First-principles data

We ran PBEsol on Hf3C2Si (space group P63/mmc) and found that its DOS within ~0.4 eV of E_F is 0.259 states/eV per atom, its Hill-averaged shear modulus G_H is 140.1 GPa, its Young's modulus (Voigt–Reuss–Hill average) is 337.7 GPa, its C11 is 364.7 GPa, its C12 is 92.65 GPa and its C13 is 114.5 GPa.
When Pb4Sn2Mg2Te7S (space group P1) is calculated with PBEsol, the V/N is 30 Å³ per atom.
We ran r²SCAN on silicon at the indium position (Si_In) in rock salt InAs (Si doping level: 6.25%) and found that its unit cell dimension a is 5.666 Å, its mean dopant–neighbour distance over the 6 closest atoms is 2.590 Å and its change in cell volume per atom is -1.063 %.
When RhIn2(101) (space group I4/mcm) (d_slab = 8.6 Å) is calculated with HSE06 (remark: doubtful: the cells may differ in a second way, such as a distortion that only some of them made, so their differences needn't come from the stated change), the DOS within ~0.2 eV of E_F is 0.564 states/eV per atom.
We ran PBEsol on the (110) surface of TaPtCuZn (space group F-43m) (8.7 Å film) and found that its DOS within ~0.2 eV of E_F is 0.706 states/eV per atom.
When a 2D sheet of Zr3NbSe8 (space group R-3m) (1 layer thick) is calculated with r²SCAN+D3(BJ), the DOS within ~0.2 eV of E_F is 0.391 states/eV per atom.
We ran vdW-DF2 on Ti4AuGaC2(11-20) (space group P-6m2) (d_slab = 7.6 Å) and found that its vacuum work function is 3.9 eV.
When the (100) surface of Sr2TaO4 (space group I4/mmm) (4.0 Å film) is calculated with PBEsol, the DOS within ~0.2 eV of E_F is 0.401 states/eV per atom.
When ZrSc3Ir6In4 (space group Pm) is calculated with HSE06, the computed band-gap energy is 0.0 eV.
We ran HSE06 on a (10-10)-cut slab of Y2RhGa3 (thickness ≈ 14 Å, indices referred to the ordered cell, In substituted for the outermost Ga) and found that its DOS within ~0.2 eV of E_F is 0.335 states/eV per atom.
When a neutral tellurium-site vacancy (V_Te) in CdZn2STe2 (space group C222) (24-atom supercell) is calculated with r²SCAN, the computed largest E_g near the Fermi energy is 0.629 eV and the computed energy gap between occupied and unoccupied states is 0.629 eV.
When InMnVF6(11-20) (space group P312) (d_slab = 5.5 Å) is calculated with PBEsol, the ionization potential (IP) is 4.2 eV.